* methyl-functionalized amorphous SiO$_{2}$ (model of SiOCH) with 2.8 Si-CH$_{3}$/nm² and 1.4 OH/nm², bis(acetylacetonato)dicarbonylruthenium adsorbed on a full inhibitor layer of bis(dimethylamino)dimethylsilane (bound by SiMe2(NMe2)2 + H* → SiC4H12N* + C2H7N; 0.7 per nm²), 1.45 nm² supercell: transition-state theory on rev-vdW-DF2//r2SCAN+rVV10 (remark: not checked against measurements; one patch of a glass that a learned potential made; the slab may have a lower form; with estimated vibrations) Arrhenius desorption activation energy of the intact molecule at 250 °C 0.61 eV, log10 k$_{des}$ (k$_{des}$ in s⁻¹) for desorption of the intact molecule at 150 °C 11.4, log10 k$_{des}$ (k$_{des}$ in s⁻¹) for desorption of the intact molecule at 250 °C 12.8